Calculated properties

At the PBE level, a neutral nickel-site vacancy in V$_2$CoNiSi$_2$ (vanadium cobalt nickel silicide) (R3m) (24 atoms per supercell, pure elements as reference) (remark: doubtful: it includes the strain energy of another functional's geometry) shows a formation energy of 0.9 eV.

According to PBEsol, a (001) film of CoPtNi (about 13 Å thick ({0001} on the underlying hexagonal axes), with Pd for the outermost Pt) has a net magnetic moment of 1.0 μB/atom.

At the MACE-MPA-0 (machine-learned potential) level, the Ba-Ca-Ga compound BaCaGa$_8$ (Cmmm) shows a formation energy of -0.4 eV/atom.

According to PBE, the (0001) facet of Li-Sn compound Li$_5$Sn$_2$ (R-3m) (6.6 Å thick film) has a mean distance to the nearest neighbour of 2.715 Å, a distance between the film's outermost nuclei of 5.391 Å and a shortest distance between two atoms of 2.696 Å.

At the HSE06@PBE level, an ultrathin sheet of S$_3$Sb$_4$Se$_3$ (Pmc2$_1$) (number of layers: 2) (remark: doubtful) shows an electron affinity of 4.2 eV.

According to LDA, the (0001) facet of InGaO$_3$ (indium gallium oxide) (R-3) (14.0 Å thick film) has a mean distance to the nearest neighbour of 1.969 Å, a distance between the film's outermost nuclei of 11.97 Å and a shortest distance between two atoms of 1.903 Å.

At the PET-OMat-S (machine-learned potential) level, the (110) facet of Ni-Cu-Al compound NiCuAl$_2$ (P4/mmm) (8.2 Å thick film) shows a surface energy of 1.3 J/m2.

According to PBEsol, tetragonal LiZnPTe4 (I-4) has a hole mass (harmonic mean over directions) of 0.476 m_e.

At the PBEsol0 level, NaO (P-62m) shows a calculated band gap of 4.6 eV.

According to PBE, CuPt-ordered AsGa$_2$Sb(11-20) surface (R3m) (8.5 Å thick film) has an electron affinity of 4.0 eV.

According to PBEsol, the (010) facet of In$_3$GaAlP$_5$ (indium gallium aluminum phosphide) (Imm2) (8.1 Å thick film) has a mean distance to the nearest neighbour of 2.420 Å, a distance between the film's outermost nuclei of 6.628 Å and a shortest distance between two atoms of 2.331 Å.

At the PBEsol level, the (10-10) facet of Fe-Co-Ni-Pd compound Fe$_3$Co$_3$NiPd$_2$ (P31m) (15.4 Å thick film) (remark: doubtful) shows a net magnetic moment of 1.6 μB/atom.

At the PET-OMAD-S (machine-learned potential) level, the (0001) surface of Pt2Ga3 (P-3m1) (15.8 Å film) shows a surface energy of 1.1 J/m2.

According to PET-OMat-S (machine-learned potential), Mg$_2$SSe (P4/mmm) has a volume of 19 Å³/atom.

At the AM05 level, AsGaInP(010) surface (Pmc2$_1$) (14.3 Å thick film) shows an ionization energy of 4.7 eV.

According to PET-MAD-S 1.6 (machine-learned potential), SnCuS$_2$ (tin copper sulfide) (P4mm) (remark: doubtful: it includes the strain energy of another functional's geometry) has a formation energy of -0.2 eV/atom.

At the PET-OMat-S (machine-learned potential) level, the (100) facet of Co-Ag-Sn compound CoAgSn$_2$ (Pmn2$_1$) (5.8 Å thick film) shows a surface energy of 0.7 J/m2.

According to PBE, the (11-20) surface of Ga5As2Sb3 (R3m) (4.3 Å film) has a mean distance to the nearest neighbour of 2.542 Å, a distance between the film's outermost nuclei of 2.931 Å and a shortest distance between two atoms of 2.436 Å.

At the r²SCAN+rVV10 level, the (100) facet of YRu$_2$Si$_2$ (yttrium ruthenium silicide) (I4/mmm) (8.3 Å thick film) (remark: doubtful: it includes the strain energy of another functional's geometry) shows a surface energy of 2.6 J/m2.

At the PBEsol level, a neutral tin-site vacancy (site 1 of 2) in GeO$_8$Sn$_3$ (Cmmm) (48 atoms per supercell, pure elements as reference) shows a formation energy of 12.1 eV.

At the PBE level, Sn2GeSeTe2 (P3m1) shows a shear modulus (Hill average) of 19.35 GPa, a Young's modulus (Hill average) of 47.94 GPa, an elastic constant C11 of 75.96 GPa and an elastic constant C12 of 19.28 GPa.

According to PBE+D3(BJ), an ultrathin sheet of FeCoO$_4$ (iron cobalt oxide) (P2/m) (number of layers: 2) has a net magnetic moment of 0.5 μB/atom.

According to PBE, Li5Bi (R32) has a lattice constant a of 5.238 Å and a lattice constant c of 14.93 Å.

According to PET-OMat-S (machine-learned potential), Rh3Si2 (P-3m1) has a volume of 14 Å³/atom.